Computed values

[r2SCAN+rVV10] amorphous HfO2 with 6.7 F per nm², O atom (bonded to C, and to Hf of the surface) of intact adsorbed acetic acid, coverage 0.84 per nm² (remark: one small patch, and a learned potential made the glass; the surface is metastable, as it has a lower form; at best metastable, as a reacted form is lower; a bond of the surface opens): d_O-C = 1.24 Å, O(adsorbate)-Hf(surface) bond distance = 2.13 Å, z coordinate relative to the highest non-hydrogen atom of the slab without adsorbate = -0.6 Å
[HISS] alpha-quartz SiO2 (P3_221, no. 154), complex formed by Si-site Hf and Na in an interstitial position (Hf_Si–Na_i), total spin moment of 0 μB in the +1 charge state and 1 μB in the 0 charge state (remark: one charge is never the lowest (negative U); the carrier changes its orbital on the way; from an extrapolated curve; such barriers missed their lab check, and real ones can be far lower): classical electron-capture energy barrier from the crossing of the configuration-coordinate curves, initial charge +1 = 0.03 eV, Marcus barrier for electron capture in charge state +1 = 0.03 eV
[DD-r2SCAN] w-AlN, complex formed by Al-site Mg and the Al vacancy (Mg_Al–V_Al), total spin moment of 3 μB in the -1 charge state and 2 μB in the -2 charge state (remark: the spin is unsure; the pair isn't bound at some charges): configuration-coordinate difference ΔQ between the q = -1 and q = -2 equilibrium geometries = 1.16 amu^½ Å, maximum atomic displacement between charge states -1 and -2 = 0.13 Å
[GGA-PBEsol] Mo_6/β-Si3N4(0001) (bare surface), most favorable adsorption geometry found, cluster unreacted with the surface (remark: the same calculation in r2SCAN+rVV10 missed its lab check; an atom lies within the surface; includes a change of depth between the clusters; the program warned about an electronic state; a cluster reacted with the surface in this method; the surface is metastable, as it has a lower form; the flat form isn't level): energy cost of dividing into two surface-bound clusters with 4 and 2 atoms = -2.09 eV
[r2SCAN ΔSCF] bixbyite In2O3, complex formed by In-site Mg and In-site Mg (Mg_In–Mg_In), charge 0, on the In site with 6 O at 2.13 to 2.23 Å, atom: Mg with 6 O at 2.04 to 2.12 Å, part of the defect (remark: such values missed their lab check, which had only other elements; the frozen core may make Mg's shifts 10 to 20% too large): Mg 2p core-level binding energy shift relative to substitutional Mg on the In site in charge state -1 = 0.38 eV, initial-state contribution to the Mg 2p core-level shift relative to substitutional Mg on the In site in charge state -1 = 0.37 eV, core-hole screening contribution to the Mg 2p binding-energy shift with respect to substitutional Mg_In with charge -1 = 0.01 eV
[DD-PBE0 on HSE06 geometries] α-Al2O3, complex formed by Al-site Ca and Al-site Ca (Ca_Al–Ca_Al), charge -1, spin 1/2, about C1 symmetry, nucleus: Al with 6 O at 1.82 to 1.97 Å, 1.92 Å from the atom with the most spin: ²⁷Al quadrupolar coupling constant = 3.77 MHz, integrated spin magnetization in the atom's Voronoi volume = -0.009 electrons
[r2SCAN + Kubo-Greenwood on PBEsol geometries] Ru (P6_3/mmc, no. 194), random substitution of ruthenium by germanium, concentration of 6.2 per 100 host sites, no thermal vibrations, isotropic average: residual resistivity ρ_0 = 50.4 μΩ·cm, concentration-normalised residual resistivity of the defects = 8.1 μΩ cm per % of sites
[PBEsol on HSE06 geometries] m-ZrO2, complex formed by Zr-site Y and Zr-site Y (Y_Zr–Y_Zr), -1 charge state, S = 1/2, symmetry close to C1 (remark: this charge is never the stable one): total spin population on the O atoms = 1.04 electrons, total spin population on the Y atoms = -0.01 electrons, total spin population on the Zr atoms = -0.04 electrons
[r²SCAN] amorphous indium-gallium oxide (3:1 In:Ga), O atom (bonded to 3 In and 1 Ga; 3.08 Å from the defect) at interstitial H (charge -1; as H on metal; nearest metals In at 1.8 Å, In at 2.3 Å, Ga at 2.4 Å, Ga at 2.6 Å and Ga at 2.9 Å) (remark: not checked against measurements; a learned potential made the glass; it may ionize in a larger cell; usually not the lowest form at this charge; without the cell's charged background, about 0.2 eV higher per unit of positive charge; with the core hole its sign may differ): initial-state contribution to the O 1s binding energy shift from the average over O atoms in the defect-free film = -0.35 eV, initial-state O 1s core-level binding energy shift relative to the same atom in the defect-free structure = 0.04 eV
[HSE] c-BN, complex formed by N-site S and the N vacancy (S_N–V_N), charge +1, spin 1/2, about Cs symmetry, nucleus: B with 3 N at 1.54 to 1.66 Å and 1 B at 2.00 Å, 2.71 Å from the atom with the most spin (remark: a lower, rearranged state exists): nuclear quadrupole coupling constant of ¹¹B = 0.79 MHz, η_Q = 0.36, integrated spin magnetization in the atom's Voronoi volume = 0.103 electrons, s-projected spin magnetization within the atom's PAW sphere = 0.014 electrons, atomic p spin population ρ_p (PAW sphere) = 0.053 electrons
[HSE] Hf on Ga's site with added H near the interface of amorphous Al2O3 on β-Ga2O3(-201), depth 2.3 Å in β-Ga2O3 (from interface 1) (remark: one site in one model; its depth differs with its charge; not checked against measurements): binding energy (positive if bound) relative to interstitial H 4.3 Å into the β-Ga2O3 (Fermi level at the VBM of β-Ga2O3) = -0.05 eV, binding energy (positive if bound) relative to interstitial H 4.3 Å into the β-Ga2O3 (Fermi level at mid-gap of β-Ga2O3) = -0.05 eV, binding energy (positive if bound) relative to interstitial H 4.3 Å into the β-Ga2O3 (Fermi level at the CBM of β-Ga2O3) = -0.05 eV
[harmonic transition-state theory on r2SCAN+rVV10//rev-vdW-DF2] the reaction AlI3* → AlI2* + I* on Al/Ni-terminated NiAl(110) precovered with 1.2 iPr-amd per nm², 1.64 nm² cell, iPr-amd: N,N'-diisopropylacetamidinate (remark: the same calculation in rev-vdW-DF2 missed its lab check on clean surfaces' barriers; no saddle was found on the path; may be too fast, as any rise to the separated fragments isn't counted): common logarithm of the reaction probability per surface collision from the gas phase at 300 °C, layer blocking not included = 0.0
[LDA on r2SCAN+rVV10 geometries] a free-standing (-111) film of 6 cation layers cut from monoclinic (P21/c) ZrO2, bare, doped with 1 Ce for Zr per 44 Å² cell, dopants in the middle layers (remark: not checked against measurements): E_sol per Ce (fluorite CeO2 → monoclinic ZrO2) = 0.745 eV per Ce, absolute change in vacuum-level offset upon doping = 0.05 eV
[ωB97X-V] transition state of the gas-phase ligand exchange WOF4 + SiH3N(CH3)2 → WO(N(CH3)2)F3 + SiH3F, on the singlet surface: breaking tungsten–fluorine bond distance = 2.20 Å, W–F Mayer BO (bond being broken) = 0.30, breaking silicon–nitrogen bond distance = 2.07 Å, Si–N Mayer BO (bond being broken) = 0.56, forming W–N bond length = 2.12 Å, Mayer bond order of the forming W-N bond = 0.69
[HSE] polar o-Hf0.5Zr0.5O2 co-doped with cation-site Y (12.5%) and anion-site F (6.25%), relaxed lattice parameters and positions (zero stress), one Hf14Zr14Y4O60F4 SQS, no configurational averaging: mean static dielectric constant at fixed strain = 21.8, ε_a at fixed strain (static, long axis) = 18.9, static dielectric constant along b at fixed strain = 22.6, clamped static relative permittivity along the polar axis c = 23.9
[GGA-PBEsol] p(2×2) buckled-dimer reconstruction of clean Si(100), band of the N-C stretch of CH2 bonded to C and N (mixed with the C-C stretch of CH3 bonded to C; the lower in wavenumber of 2 such; 2 modes per cell) at the reacting site after the step Hf(NEtMe)4 → Hf(NEtMe)3* + NEtMe*, computational cell 1.2 nm² in area (remark: the product may have lower forms): mean internuclear distance r of the bonds taking part in the stretch = 1.473 Å
[transition-state theory on rev-vdW-DF2//r2SCAN+rVV10] otherwise adsorbate-free GaN(10-10) surface, reaction H* + H* → H2(g) (recombinative desorption) at two top atoms that face each other across a trough (Ga-H and N-H), slab model with a 1.32 nm² lateral cell (remark: r2SCAN+rVV10 missed its lab check on barriers): log10[k(700 °C)/s⁻¹] = 6.7, log10[k(900 °C)/s⁻¹] = 7.8, log10[k(1100 °C)/s⁻¹] = 8.6
[LDA] bilayer of α-In2Se3-type Al2Te3 (fourfold side down) in AbBcA CaAbC stacking, stacking order: bottom → top, anions: uppercase (remark: not checked against measurements; rough, as the gap is nearly or fully closed): valence band edge E_v relative to the vacuum above the top surface = -5.699 eV, vacuum-aligned CBM (top-side vacuum reference) = -5.704 eV
[r²SCAN] 2H-WSe2, complex formed by W-site Re and H in an interstitial position (Re_W–H_i), 2H polytype, at the measured lattice, charge +1, C2v symmetry, local vibrational mode: the 3rd highest of 3: harmonic frequency = 848 cm^-1, harmonic mode frequency ω (72-site supercell, Brillouin zone sampled at one point) = 849 cm^-1, wavenumber ν̃ in the harmonic approximation for ²H on the defect's H site = 602 cm^-1
[r2SCAN+rVV10] one Bi adatom at the A step of Au(111), the step with a square microfacet: E_step − E_terrace (adatom at the lower step edge) = -0.844 eV
[r²SCAN] amorphous 3:1:1 indium-gallium-zinc oxide, O atom (bonded to 3 In and 1 Zn at 1.99 to 2.21 Å), sample 7, generated by quenching, no defect introduced (remark: such values missed their lab check; a learned potential made the glass): ¹⁷O NMR quadrupolar coupling parameter C_Q = -1.68 MHz, asymmetry parameter η of the electric field gradient tensor = 0.44
[r2SCAN on rescaled PBEsol geometries] Ni (Fm-3m, no. 225), suspended 0.87 nm diameter [110]-oriented nanowire, 14 atoms per period: max. site magnetic moment = 0.86 μ_B, lowest signed atom-resolved magnetic moment (positive along the largest moment) = 0.76 μ_B, net magnetic moment per 14-atom cell (sum of atomic moments) = 11.52 μ_B
[r²SCAN] amorphous indium-zinc oxide (2:1 In:Zn), In atom (bonded to 5 O at 2.08 to 2.19 Å), sample 3, generated by quenching, no defect introduced (remark: such values missed their lab check, which had only other elements; a learned potential made the glass): indium-115 quadrupolar coupling C_Q = 127 MHz, asymmetry parameter η of the electric field gradient tensor = 0.62
[optB88-vdW//rev-vdW-DF2] W(CH3)Cl5* → WCl5* + CH3* on W(110) (remark: this method puts whole depositions too far uphill): ΔE_rxn (species adsorbed separately) = -3.11 eV